DFT results

Q: What does r2SCAN+rVV10 give for tetragonal (P42/nmc) ZrO2 with Mg on 6.25% of the cation sites and Nb on 12.5% of the cation sites (stress-free, one quasi-random Zr26Nb4Mg2O64 cell) (remark: not checked against measurements)?
A: The shortest pseudocubic lattice parameter is 5.054 Å, the bpc (apc ≤ bpc ≤ cpc) is 5.064 Å and the longest edge of the pseudocubic cell is 5.209 Å.

Q: What does DFT (r2SCAN) give for Sn:ZrO₂ in the antipolar Pbca phase, 6.25 cation% Sn (in-plane lattice fixed to the polar phase's (001) plane at -2% biaxial strain, most stable orientation of this phase, one Zr₃₀Sn₂O₆₄ special quasirandom structure) (remark: not checked against measurements)?
A: The shortest pseudocubic lattice parameter is 4.966 Å, the bpc (apc ≤ bpc ≤ cpc) is 5.191 Å and the longest edge of the pseudocubic cell is 5.267 Å.

Q: What does r2SCAN+rVV10 give for ZrO₂ (Pca2₁) (epitaxially strained to the (101) plane of the polar phase at 0% biaxial strain, in its own lowest-energy orientation) (remark: not checked against measurements)?
A: The shortest pseudocubic lattice parameter is 5.061 Å, the bpc (apc ≤ bpc ≤ cpc) is 5.083 Å and the longest edge of the pseudocubic cell is 5.271 Å.

Task: estimate the hybrid DFT (HSE06) result for aluminum- and hydrogen-doped tetragonal Hf₀.₅Zr₀.₅O₂ (space group P42/nmc) with Al on 3.12% of the cation sites and H on 1.56% of the anion sites (zero pressure, one Zr₁₆Hf₁₅AlO₆₃H SQS) (remark: not checked against measurements; the tetragonal cell is distorted, and is tetragonal only on average).
Answer: shortest pseudocubic lattice parameter 5.067 Å, bpc (apc ≤ bpc ≤ cpc) 5.082 Å and longest edge of the pseudocubic cell 5.216 Å

Task: estimate the DFT-PBEsol result for HfO₂ + 6.25 at.% Gd (cation basis), orthorhombic Pbca, antipolar, with 1.56% of O sites empty to balance the dopant charge (in-plane lattice fixed to the polar phase's (001) plane at +3% biaxial strain, most stable orientation of this phase, one Hf₃₀Gd₂O₆₃ special quasirandom structure) (remark: not checked against measurements).
Answer: shortest pseudocubic lattice parameter 4.907 Å, bpc (apc ≤ bpc ≤ cpc) 5.187 Å and longest edge of the pseudocubic cell 5.404 Å

Q: What does DFT-PBEsol give for vacancy-compensated N-doped Hf₀.₅Zr₀.₅O₂ (monoclinic, P21/c) with 3.12% N on anion sites and 1.56% vacancies on O sites (in-plane lattice fixed to the polar phase's (111) plane at -2% biaxial strain, most stable orientation of this phase, one Hf₁₆Zr₁₆O₆₁N₂ special quasirandom structure) (remark: not checked against measurements; the monoclinic phase is strongly distorted)?
A: The shortest pseudocubic lattice parameter is 5.048 Å, the bpc (apc ≤ bpc ≤ cpc) is 5.155 Å and the longest edge of the pseudocubic cell is 5.342 Å.

Q: What does r2SCAN+rVV10 give for Hf₀.₅Zr₀.₅O₂ + 18.8 at.% Cr (cation basis), orthorhombic Pbca, antipolar, with 4.69% of O sites empty to balance the dopant charge (zero pressure, one Hf₁₃Zr₁₃Cr₆O₆₁ SQS) (remark: not checked against measurements)?
A: The shortest pseudocubic lattice parameter is 4.985 Å, the bpc (apc ≤ bpc ≤ cpc) is 5.044 Å and the longest edge of the pseudocubic cell is 5.174 Å.

Q: What does DFT (r2SCAN) give for antipolar orthorhombic (Pbca) HfO2 with S on 3.12% of the anion sites (unstrained Hf₃₂O₆₂S₂ supercell) (remark: not checked against measurements)?
A: The shortest pseudocubic lattice parameter is 5.034 Å, the bpc (apc ≤ bpc ≤ cpc) is 5.088 Å and the longest edge of the pseudocubic cell is 5.270 Å.